First-principles data

formula, symmetry, theory, result
Na3UGe2Se6, "C2/m, #12", r2SCAN+rVV10, conduction-band density-of-states effective mass 7.0 m_0; 300 K effective density of conduction-band states NC 4.7e+20 cm^-3; gap to the next-higher conduction band in the same spin channel 0.01 eV; hole effective mass 1.0 m_0; density of states effective mass of holes 2.5 m_0; NV (300 K) 1e+20 cm^-3
Ra3Cu2H8 (radium copper hydride), "R-3m, #166", r²SCAN, conduction-band density-of-states effective mass 1.9 m_0; 300 K effective density of conduction-band states NC 6.5e+19 cm^-3; energy separation between the two lowest conduction bands 0.64 eV; hole effective mass 1.3 m_0; density of states effective mass of holes 3.1 m_0; NV (300 K) 1.4e+20 cm^-3
RbTlPb2F6 (rubidium thallium lead fluoride), "Amm2, #38", r²SCAN, conduction-band density-of-states effective mass 0.76 m_0; 300 K effective density of conduction-band states NC 1.7e+19 cm^-3; energy separation between the two lowest conduction bands 0.49 eV; hole effective mass 1.1 m_0; density of states effective mass of holes 1.1 m_0; NV (300 K) 2.7e+19 cm^-3
BiMg2FeO6 (bismuth magnesium iron oxide), "R3, #146", r2SCAN+U, conduction-band density-of-states effective mass 0.51 m_0; 300 K effective density of conduction-band states NC 9.1e+18 cm^-3; gap to the next-higher conduction band in the same spin channel 0.53 eV; hole effective mass 3.6 m_0; density of states effective mass of holes 5.3 m_0; NV (300 K) 3.1e+20 cm^-3
Sm3CoAlS7 (samarium cobalt aluminum sulfide), "P63, #173", r²SCAN, conduction-band density-of-states effective mass 5.0 m_0; 300 K effective density of conduction-band states NC 2.8e+20 cm^-3; gap to the next-higher conduction band in the same spin channel 0.44 eV; hole effective mass 5.7 m_0; density of states effective mass of holes 5.0 m_0; NV (300 K) 2.8e+20 cm^-3
Cd4MnS5, R3m, r2SCAN+rVV10, conduction-band density-of-states effective mass 0.20 m_0; 300 K effective density of conduction-band states NC 2.2e+18 cm^-3; gap to the next-higher conduction band in the same spin channel 0.92 eV; hole effective mass 1.9 m_0; density of states effective mass of holes 3.2 m_0; NV (300 K) 1.4e+20 cm^-3
C11H10N2O3S, "P-1, #2", r2SCAN+rVV10, conduction-band density-of-states effective mass 3.8 m_0; 300 K effective density of conduction-band states NC 1.9e+20 cm^-3; energy separation between the two lowest conduction bands 0.26 eV; hole effective mass 8.0 m_0; density of states effective mass of holes 8.1 m_0; NV (300 K) 5.7e+20 cm^-3
MgNi2O4 (magnesium nickel oxide), "Cm, #8", r2SCAN+U, conduction-band density-of-states effective mass 1.1 m_0; 300 K effective density of conduction-band states NC 2.7e+19 cm^-3; gap to the next-higher conduction band in the same spin channel 0.18 eV; E_CBM(opposite spin) − E_CBM 0.31 eV; hole effective mass 2.9 m_0; density of states effective mass of holes 1.8 m_0
CmP3O9·3H2O, "P-6, #174", r²SCAN, conduction-band density-of-states effective mass 27 m_0; 300 K effective density of conduction-band states NC 3.5e+21 cm^-3; gap to the next-higher conduction band in the same spin channel 0.00 eV; E_CBM(opposite spin) − E_CBM 0.50 eV; hole effective mass 17 m_0; density of states effective mass of holes 19 m_0
Cs2HgSBr6, "I4/mmm, #139", r2SCAN+rVV10, conduction-band density-of-states effective mass 1.7 m_0; 300 K effective density of conduction-band states NC 5.5e+19 cm^-3; energy separation between the two lowest conduction bands 0.71 eV; hole effective mass 1.2 m_0; density of states effective mass of holes 3.2 m_0; NV (300 K) 1.5e+20 cm^-3
CuCr(NH3)4O4, C2/c, r2SCAN+rVV10, conduction-band density-of-states effective mass 18 m_0; 300 K effective density of conduction-band states NC 1.9e+21 cm^-3; gap to the next-higher conduction band in the same spin channel 0.00 eV; hole effective mass 47 m_0; density of states effective mass of holes 19 m_0; NV (300 K) 2.1e+21 cm^-3
rhombohedral barium bismuth oxide, -, r²SCAN, conduction-band density-of-states effective mass 0.58 m_0; 300 K effective density of conduction-band states NC 1.1e+19 cm^-3; energy separation between the two lowest conduction bands 4.19 eV; hole effective mass 0.67 m_0; density of states effective mass of holes 4.0 m_0; NV (300 K) 2e+20 cm^-3
RbCl3 (rubidium chloride), "Pnma, #62", r2SCAN+rVV10, conduction-band density-of-states effective mass 15 m_0; 300 K effective density of conduction-band states NC 1.4e+21 cm^-3; energy separation between the two lowest conduction bands 0.00 eV; hole effective mass 4.5 m_0; density of states effective mass of holes 7.4 m_0; NV (300 K) 5e+20 cm^-3
YbMnO3, P63cm, r2SCAN+U, conduction-band density-of-states effective mass 12 m_0; 300 K effective density of conduction-band states NC 9.8e+20 cm^-3; gap to the next-higher conduction band in the same spin channel 0.00 eV; E_CBM(opposite spin) − E_CBM 0.51 eV; hole effective mass 6.9 m_0; density of states effective mass of holes 9.0 m_0
FrInO2 (francium indium oxide), "I-42d, #122", r²SCAN, conduction-band density-of-states effective mass 0.29 m_0; 300 K effective density of conduction-band states NC 3.9e+18 cm^-3; energy separation between the two lowest conduction bands 3.37 eV; hole effective mass 4.3 m_0; density of states effective mass of holes 6.6 m_0; NV (300 K) 4.3e+20 cm^-3
ThAu2P2 (thorium gold phosphide), "P-3m1, #164", r²SCAN, conduction-band density-of-states effective mass 1.5 m_0; 300 K effective density of conduction-band states NC 4.5e+19 cm^-3; energy separation between the two lowest conduction bands 0.15 eV; hole effective mass 0.28 m_0; density of states effective mass of holes 0.65 m_0; NV (300 K) 1.3e+19 cm^-3